Pt(111) (clean surface), N atom (in H3NSi3; bonded to 3 Si, and to Pt of the surface) of reacted trisilylamine (split into H3NSi3 (on Pt) and 6 × H (on Pt)), adsorbed at a surface density of 0.94 × 10¹⁴ per cm² | r²SCAN ΔSCF on r²SCAN+rVV10 geometries (remark: not checked against measurements; other products may be lower) | shift in N 1s core ionisation energy (binding energy plus adsorbate-free surface work function) relative to nitrogen attached to 3 Si in SiH3(NSi2H6) gas: -1.08 eV | initial-state N 1s binding energy shift (vs. N bound to 3 Si in gaseous SiH3(NSi2H6), work function of the adsorbate-free surface added): 2.28 eV | final-state (FS) term of the N 1s CLS (ref. N bound to 3 Si in SiH3(NSi2H6) gas, adsorbate-free surface WF added): -3.36 eV
Rh(111) (clean surface), N atom (bonded to H and 2 C, and to Rh of the surface) of intact adsorbed HNEt2, adsorbed at a surface density of 1.01 × 10¹⁴ per cm² | PBEsol ΔSCF on r²SCAN+rVV10 geometries (remark: not checked against measurements) | core-level N 1s binding-energy shift (relative to N bonded to H and 2 C in gaseous HNEt2, after adding the adsorbate-free surface's work function): 0.40 eV
metal-insulator-metal stack of monoclinic (010) ZrO2 with (001) TiN electrodes and an additional oxygen dose of 5.5 × 10¹⁴ atoms/cm², N atom (bonded to 1 Al at 1.90 Å and 4 Ti at 1.97 to 2.37 Å; bonded to the added Al; in the electrode's outer plane) at Al on Ti's site (1.0 Å outside the electrode's outer plane) in a stack | PBEsol ΔSCF on r²SCAN geometries (remark: atoms' shifts narrowly missed their lab check; one small model of the interface; atoms move off their sites) | defect-induced shift in the N 1s binding energy of the same atom: -0.17 eV | initial-state contribution to the N 1s core-level shift relative to the same atom without the defect: -0.37 eV | screening part of the defect-induced N 1s core-level shift (same atom, with vs. without the defect): 0.20 eV
GaP, Cd_Ga–N_P center, charge -1, atom: N with 3 Ga at 1.99 Å and 1 Cd at 2.31 Å, part of the defect | PBEsol ΔSCF on r²SCAN geometries (remark: such values missed their lab check; one k-point can split like atoms by about 0.3 eV) | N 1s core-level shift with respect to N_P in the 0 charge state: -0.74 eV
α-cristobalite SiO2(101) with 4.9 Q³ silanols/nm², N atom (in C16H41HfN4; bonded to 2 C and Hf; N-C 1.45 to 1.46 Å, N-Hf 2.03 Å; one of 2 alike) of reacted Hf(NEt2)4 (turned into C16H41HfN4 (with H from the slab, on O)), adsorbed at a surface density of 0.61 × 10¹⁴ per cm² | PBEsol ΔSCF on r²SCAN+rVV10 geometries (remark: not checked against measurements; other products may be lower) | nitrogen 1s core-electron binding-energy shift relative to N bonded to 2 C and Hf in gaseous Hf(NEt2)4: -0.19 eV
AlN, Be_Al–Sc_Al center, charge -1, atom: N with 1 Be at 1.78 Å, 2 Al at 1.84 Å and 1 Sc at 2.01 Å, 1.8 Å from the defect | r²SCAN ΔSCF (remark: such values missed their lab check) | ΔEB(N 1s) relative to the perfect crystal: -1.37 eV | N 1s initial-state CLS vs. defect-free bulk: -1.18 eV | core-hole screening component of the nitrogen 1s XPS chemical shift vs. the defect-free crystal: -0.19 eV
bare W(110), N atom (bonded to 2 H, and to 2 W of the surface) of intact adsorbed NH2, coverage 0.88 per nm² | PBEsol ΔSCF on r²SCAN+rVV10 geometries (remark: not checked against measurements; at best metastable, as a reacted form is lower) | shift in N 1s core ionisation energy (binding energy plus adsorbate-free surface work function) relative to nitrogen attached to 3 H in NH3 gas: -2.28 eV
4H-SiC, N_i–N_i center, 4H polytype, charge -2, on the C site with 4 Si at 1.88 to 1.90 Å, atom: N with 1 C at 1.44 Å and 2 Si at 1.67 to 1.75 Å, part of the defect | r²SCAN ΔSCF (remark: such values missed their lab check) | N 1s core-level shift with respect to N_C in the +1 charge state: -3.46 eV | N 1s initial-state CLS vs. N_C (q = +1): -3.77 eV | final-state screening term in ΔEB(N 1s) relative to N_C(q = +1): 0.31 eV
Si3N4 on the polar faces of GaN, N atom (bonded to 3 Si at 1.74 to 1.87 Å; 3.5 Å from the defect's centre; 3.7 Å into the amorphous Si3N4 from the interface at the Ga face (0001) of GaN) at an N vacancy (charge -1; 5.3 Å into the amorphous Si3N4 from the interface at the N face (000-1) of GaN) in a stack | PBEsol ΔSCF on HSE06 geometries (remark: atoms' shifts narrowly missed their lab check; one small model of the interface) | defect-induced shift in the N 1s binding energy of the same atom: -0.32 eV | initial-state contribution to the N 1s core-level shift relative to the same atom without the defect: -0.29 eV | screening part of the defect-induced N 1s core-level shift (same atom, with vs. without the defect): -0.03 eV
amorphous HfO2 with a surface OH density of 6.7 nm⁻², N atom (bonded to H and 2 C, and to Hf of the surface) of intact adsorbed HNEtMe, adsorbed at a surface density of 0.84 × 10¹⁴ per cm² | HSE06 ΔSCF on r²SCAN+rVV10 geometries (remark: not checked against measurements; one small patch, and a learned potential made the glass) | core-level N 1s binding-energy shift (relative to N bonded to H and 2 C in gaseous HNEtMe): -0.07 eV
hydroxylated α-Al2O3(0001), with 15.3 bridging OH per nm², N atom (in C8H24N4Ta; bonded to 2 C and Ta; accepting an H bond from O; one of 4 alike) of the adsorbed product of the step O-H* + Ta(NMe2)5 → O-Ta(NMe2)4* + HNMe2, coverage 0.73 per nm² | r²SCAN ΔSCF on r²SCAN+rVV10 geometries (remark: not checked against measurements; the product may have lower forms) | N 1s BE shift, ref. N bonded to 2 C and Ta in gaseous Ta(NMe2)5, averaged over 5 such atoms: -1.13 eV | initial-state N 1s binding energy shift vs. N bonded to 2 C and Ta in gas-phase Ta(NMe2)5, mean of 5 such atoms: -0.43 eV | ΔEFS, final-state part of the N 1s CLS referenced to N bound to 2 C and Ta in gaseous Ta(N(CH3)2)5, mean of 5 such atoms: -0.70 eV
Si(100)-(2×1), with one F on each dimer atom, N atom (in C9H17N2Zr; bonded to 2 C and Zr; one of 2 alike) of reacted ZrCp(NMe2)3 (split into C9H17FN2Zr (with F from the slab, on F) and C2H6N (on Si)), coverage 0.85 per nm² | r²SCAN ΔSCF on r²SCAN+rVV10 geometries (remark: not checked against measurements; other products may be lower) | ΔEB N 1s relative to ZrCp(NMe2)3 in the gas phase, N with 2 C and Zr neighbours, averaged over 3 atoms: 0.40 eV | initial-state part of the N 1s shift (relative to N bonded to 2 C and Zr in gaseous ZrCp(NMe2)3, a mean over 3 such atoms): 1.30 eV | final-state (screening) part of the N 1s shift (relative to N bonded to 2 C and Zr in gaseous ZrCp(NMe2)3, a mean over 3 such atoms): -0.90 eV
epitaxial Al0.25Ga0.75N constrained to the in-plane lattice of its GaN(0001) substrate, N atom (bonded to 4 Ga at 1.88 to 1.99 Å; 2.7 Å from the defect's centre; 4.3 Å into the GaN from the interface at the Ga face (0001) of GaN) at interstitial H (charge +1; 2.4 Å into the GaN from the interface at the Ga face (0001) of GaN) in a stack | HSE06 ΔSCF (remark: atoms' shifts narrowly missed their lab check; one small model of the interface; the alloy is an ordered stand-in) | defect-induced shift in the N 1s binding energy of the same atom: 0.58 eV
GaN, Re_Ga, charge 0, atom: N with 3 Ga at 1.94 to 1.95 Å and 1 Re at 2.00 Å, 2.0 Å from the defect | r²SCAN ΔSCF (remark: such values missed their lab check) | ΔEB(N 1s) relative to the perfect crystal: 0.04 eV | N 1s initial-state CLS vs. defect-free bulk: 0.20 eV | core-hole screening component of the nitrogen 1s XPS chemical shift vs. the defect-free crystal: -0.16 eV
Si3N4/Si(001) interface, N atom (bonded to 1 H at 1.03 Å and 3 Si at 1.79 to 2.00 Å; bonded to the added H; 0.2 Å into the amorphous Si3N4 from the interface) at interstitial H (charge +1; 0.4 Å into the Si from the interface) in a stack | PBEsol ΔSCF on HSE06 geometries (remark: atoms' shifts narrowly missed their lab check; one small model of the interface) | defect-induced shift in the N 1s binding energy of the same atom: 2.07 eV | initial-state contribution to the N 1s core-level shift relative to the same atom without the defect: 2.02 eV | screening part of the defect-induced N 1s core-level shift (same atom, with vs. without the defect): 0.05 eV
beta-Si3N4, Hf_Si–Vac_N center, charge -3, on the N site with 3 Si at 1.73 to 1.74 Å, atom: N with 2 Si at 1.65 to 1.67 Å and 1 Hf at 2.05 Å, 2.1 Å from the defect | r²SCAN ΔSCF (remark: such values missed their lab check) | N 1s core-level shift relative to the same site in the perfect crystal: -2.83 eV | N 1s XPS chemical shift vs. the mean of all nitrogen sites in the defect-free crystal: -3.13 eV | N 1s initial-state CLS vs. the equivalent site in defect-free bulk: -2.47 eV | final-state contribution to the N 1s core-level shift relative to the same site in the perfect crystal: -0.36 eV
SiO2/Al0.25Ga0.75N structure with polar interfaces, N atom (bonded to 1 Si at 1.89 Å, 1 Al at 1.96 Å and 2 Ga at 1.97 Å; bonded to the added Si; 1.3 Å into the Al0.25Ga0.75N from the interface at the metal face (0001) of Al0.25Ga0.75N) at a Ga dangling bond (backed by three N) with Si in place of the Ga (charge 0; 0.5 Å into the Al0.25Ga0.75N from the interface at the metal face (0001) of Al0.25Ga0.75N) in a stack | PBEsol ΔSCF on HSE06 geometries (remark: atoms' shifts narrowly missed their lab check; one small model of the interface) | defect-induced shift in the N 1s binding energy of the same atom: 0.15 eV | initial-state contribution to the N 1s core-level shift relative to the same atom without the defect: 0.25 eV | screening part of the defect-induced N 1s core-level shift (same atom, with vs. without the defect): -0.10 eV
SiO2 film on Si3N4, N atom (bonded to 3 Si at 1.72 to 1.91 Å; 1.9 Å from the defect's centre; 5.0 Å into the amorphous Si3N4 from the other interface) at a Si dangling bond (backed by three N) (charge -1; 6.9 Å into the amorphous Si3N4 from the interface) in a stack | r²SCAN ΔSCF on HSE06 geometries (remark: atoms' shifts narrowly missed their lab check; one small model of the interface) | nitrogen 1s binding energy minus its average over the interior of the amorphous Si3N4 lacking the defect: -1.18 eV
hydroxyl-terminated wurtzite ZnO(0001) with bridging OH at a surface density of 5.6 nm⁻², N atom (bonded to 2 C and Si, and to Zn of the surface; one of 2 alike) of intact adsorbed SiMe2(NMe2)2, adsorbed at a surface density of 0.92 × 10¹⁴ per cm² | r²SCAN ΔSCF on r²SCAN+rVV10 geometries (remark: not checked against measurements; the slab has an unscreened polarization field; a bond of the surface opens) | N 1s XPS chemical shift vs. N bonded to 2 C and one Si in gas-phase BDMADMS: -1.35 eV | initial-state contribution to the N 1s core-level shift relative to N bonded to 2 C and Si in gas-phase SiMe2(NMe2)2: 0.20 eV | relaxation part of the N 1s BE shift with respect to N bonded to 2 C and one Si in gas-phase BDMADMS: -1.55 eV
TiO2(001) (anatase, hydroxylated, terminal OH at 4.7 nm⁻²), N atom (in H3N2; bonded to H and N, and to Ti of the surface; accepting an H bond from O) of the adsorbed product of the step OH* + N2H4 → NHNH2* + H2O, adsorbed at a surface density of 0.78 × 10¹⁴ per cm² | HSE06 ΔSCF on r²SCAN+rVV10 geometries (remark: not checked against measurements; the real surface's full reconstruction is left out; the product may have lower forms) | chemical shift ΔEb of the nitrogen 1s binding energy relative to nitrogen bonded to 2 hydrogen atoms and to nitrogen in N2H4 vapour: -1.13 eV
Si4O5N2/Si(001) interface, N atom (bonded to 3 Si at 1.72 to 1.77 Å; 3.3 Å from the defect's centre; 4.0 Å into the amorphous Si4O5N2 from the interface) at an N dangling bond (backed by two Si) with S in place of the N (charge 0; 4.0 Å into the amorphous Si4O5N2 from the interface) in a stack | PBEsol ΔSCF on HSE06 geometries (remark: atoms' shifts narrowly missed their lab check; one small model of the interface) | nitrogen 1s binding energy minus its average over the interior of the amorphous Si4O5N2 lacking the defect: -0.01 eV | N 1s ΔBE (initial-state part, ref. mean BE inside a-Si4O5N2 without the defect): 0.24 eV | N 1s CLS, screening part (ref. mean line inside defect-free a-Si4O5N2): -0.25 eV
bare Mo(110), N atom (bonded to 2 C and Si, and to Mo of the surface; one of 2 alike) of intact adsorbed SiH2(NEt2)2, coverage 0.65 per nm² | r²SCAN ΔSCF on r²SCAN+rVV10 geometries (remark: not checked against measurements; at best metastable, as a reacted form is lower) | core-level N 1s binding-energy shift (relative to N bonded to 2 C and Si in gaseous SiH2(NEt2)2, after adding the adsorbate-free surface's work function): -0.12 eV | initial-state part of the N 1s shift (relative to N bonded to 2 C and Si in gaseous SiH2(NEt2)2, after adding the adsorbate-free surface's work function): 2.39 eV | final-state (screening) part of the N 1s shift (relative to N bonded to 2 C and Si in gaseous SiH2(NEt2)2, after adding the adsorbate-free surface's work function): -2.51 eV
clean GaAs(110) surface, N atom (in C6H18N3Ti; bonded to 2 C and Ti, and to Ga of the surface) of the adsorbed product of the step Ti(NMe2)4 → Ti(NMe2)3* + NMe2*, adsorbed at a surface density of 0.74 × 10¹⁴ per cm² | HSE06 ΔSCF on r²SCAN+rVV10 geometries (remark: not checked against measurements; the product may have lower forms) | N 1s binding energy shift relative to N bonded to 2 C and Ti in gas-phase TDMAT: 0.96 eV